β-Ga2O3(-201) slab in vacuum (6 cation layers, bulk space group C2/m), indexed using lattice parameters 12.2, 3.0 and 5.8 Å, applied biaxial strain of +2%, nothing adsorbed / r2SCAN+rVV10 (remark: not checked against measurements) / bulk in-plane stress parallel to the 3.10 Å cell axis at the film's strain (negative if compressive): 7.45 GPa / σ22 for bulk material strained to match the film (axis 2 in-plane and perpendicular to the 3.10 Å cell edge, tension positive): 5.71 GPa / absolute in-plane shear stress of the equally strained bulk along the 3.10 Å lattice vector: 0.01 GPa / tensile surface stress along the 3.10 Å in-plane lattice vector (compression negative): -2.34 N/m / surface stress τ transverse to the 3.10 Å unit-cell edge (τ > 0 tensile): -1.17 N/m / abs. shear surface stress (along the 3.10 Å cell axis): 0.01 N/m
tetragonal rutile SnO2, substitutional Si impurity at the O site / r2SCAN with HSE06 band edges (remark: a further charge may be stable) / highest stable charge state: 6 e / lowest thermodynamically stable charge state: 3 e
the (21-31) twin boundary in WC-type WC / PBEsol + Landauer transport (remark: the same calculation in r2SCAN missed its lab check on pure metals' clean boundaries) / RA product: 9.66 fΩ m² / mean probability of electron backscattering at the interface: 74.7 % / specific Landauer conductance (per unit area): 0.07730 ×10¹⁵ S/m²
C at the Σ7 (321)[-111] symmetric tilt grain boundary in bcc Mo, most stable site, one solute atom per 0.93 nm² / DFT-r2SCAN / shortest C–Mo interatomic distance involving the solute: 2.07 Å / Bader charge of the carbon solute: -1.47 e / atomic volume of the C solute (Voronoi): 11.3 Å^3
GaN, H–Si complex (H_i–Si_Ga), most stable geometry for each charge state / DD-r2SCAN (remark: not checked against measurements) / relaxation volume ΔV_rel of the 0 charge state: -2.6 Å^3 / strain derivative of the formation energy in charge state 0 under tensile biaxial strain in the (001) plane: 85 meV/% / rate of change of the formation energy with uniaxial-stress tensile strain along [100], q = 0, lowest value over orientations: 10 meV/% / strain sensitivity of the defect formation energy under [100] uniaxial tensile stress, signed maximum over orientations (q = 0): 38 meV/%
C54 TiSi2 (Fddd), Pd migration by the vacancy mechanism, path: the lowest for long-range travel, on Ti's site, paired with a vacancy of Ti / DFT-PBEsol (remark: a rival form or path lies close; not checked against measurements) / ΔVm (> 0 if the migration barrier rises under compression): 8.4 Å^3 / rate of change of the diffusion barrier with equibiaxial tensile strain in the (001) plane: -126 meV/% / slope of the hopping barrier versus tensile strain for uniaxial loading along [100]: -70 meV/%
zinc-blende Al0.75Sc0.25N doped with 18.8% Mg on the cation sublattice and compensated by 6.25% vacancies on the N sublattice, fully relaxed, single Al27Sc12Mg9N45 SQS / r2SCAN+rVV10 (remark: not checked against measurements) / energy referenced to the wurtzite polymorph: 131.3 meV per formula unit
magnesium-doped tetragonal HfO2 (space group P42/nmc) with Mg on 3.12% of its cation sites and compensating vacancies on 1.56% of its O sites, -2% biaxial strain relative to the polar phase's (111) plane, lowest-energy orientation for this phase, one Hf31MgO63 SQS cell / DFT (LDA) (remark: not checked against measurements; the tetragonal cell is distorted, and is tetragonal only on average) / minimum pseudocubic lattice parameter: 5.021 Å / intermediate pseudocubic lattice parameter: 5.025 Å / longest pseudocubic lattice constant: 5.045 Å
Ta–O bond cleavage in TaO(OH)2-OTaO(OH)2 (a cluster model of Ta2O5) by NH3 in aqueous solution, 3 additional explicit water molecules, 1 M etchant, pathway in which the metal first binds the incoming group / LC-ωPBE-D3(BJ)/SMD//B3LYP-D4 (remark: this method missed its lab check; the change with temperature is unreliable; the metal has fewer neighbors than in many solids, so may react far more easily than its film; the metal may hold too few waters; ωB97M-V's barriers on metals are below measured ones; forms with a further bridge, which can be much lower, were left out) / common logarithm of the transition-state theory (TST) rate per bond per second in 1 molar etchant at 80 °C: 2.1
hexagonal LaHg3 (P63/mmc), relaxed using the r2SCAN functional / PBEsol + Boltzmann transport with a constant mean free path (remark: not checked against measurements) / three-axis average of the transverse orbital MR at a field-mean free path product of 100 T nm: 3.5 % / three-axis average of the transverse orbital MR at a field-mean free path product of 1000 T nm: 79 % / longitudinal orbital magnetoresistance Δρ/ρ at Bℓ = 100 T nm, averaged over three axes: 1.9 % / longitudinal orbital magnetoresistance Δρ/ρ at Bℓ = 1000 T nm, averaged over three axes: 28 %
gaseous [ZnCl(NEtMe)]2 / PBE0-D3(BJ) / Zn-Cl bond length (central atom to ligand): 2.125 Å / Zn-N bond length (central atom to ligand): 2.008 Å / IAO net atomic charge on the central zinc atom: 1.35 e / QTAIM charge on the central Zn: 1.12 e / d(M···M), M = central atom: 2.766 Å
splitting of an adsorbed CCCC molecule into 2 C2 adspecies on Co/Si-terminated CoSi(100) / RPBE//rev-vdW-DF2 / activation barrier relative to the adsorbed reactant: 1.32 eV
aqueous conversion of [Co(C2O4)2(H2O)2]²⁻ (octahedral, quartet, ligand bound by 4 carboxyl O) to [Co(C2O4)2(H2O)]²⁻ (trigonal bipyramidal, quartet, ligand bound by 4 carboxyl O), balanced by liquid water; ligand, in any protonation state: oxalate / ωB97M-V/SMD//B3LYP-D4 with no outer waters (remark: not checked against measurements) / standard ΔG at 25 °C: 8.6 kJ mol⁻¹
HfZrO4 (Cmmm), P on Zr's site / DFT-HSE06 (remark: this method missed its lab check) / highest stable charge state: 1 e / lowest thermodynamically stable charge state: -1 e
In–O bond cleavage in In(OH)2(H2O)-OIn(OH)2(H2O) (In2O3 cluster model) by HO2⁻ in aqueous solution with the anion's O–O bond left intact, 3 additional explicit water molecules, 1 M etchant, pathway in which the metal first binds the incoming group / PBE0-D3(BJ)/SMD//B3LYP-D4 (remark: this method missed its lab check; includes the metal's uptake of water; the metal may hold too few waters; forms with a further bridge, which can be much lower, were left out) / Gibbs free energy of association of the separated reactants into the reactant complex at 25 °C: -63.0 kJ mol⁻¹ / free energy of intermediate 1 (bond not yet cleaved, new ligand other than water bound to the metal) at 25 °C with respect to the separated reactants: -53.9 kJ mol⁻¹ / Gibbs free energy of TS2 (2 H transfers) relative to the separated reactants at 25 °C: -52.9 kJ mol⁻¹ / second-intermediate free energy referenced to the free reactants (bond not yet broken, entering group other than water bonded to the metal, 25 °C): -61.0 kJ mol⁻¹ / G_rel of the 3rd TS (In-O bond-breaking step, T = 25 °C, zero at isolated reactants): -25.8 kJ mol⁻¹ / ΔG of the product complex vs. separated reactants (25 °C): -38.6 kJ mol⁻¹
adsorbate-free Rh(111) surface, ordered monolayer of the thiol C12H26S (R-SH → RS* + ½ H2, R = dodecyl), molecules packed at 4.6 per nm², 2 to a cell / r2SCAN+rVV10 on rev-vdW-DF2 geometries (remark: this kind of calculation missed its lab check; such changes were mostly too negative) / work function shift ΔΦ on coating: -1.67 eV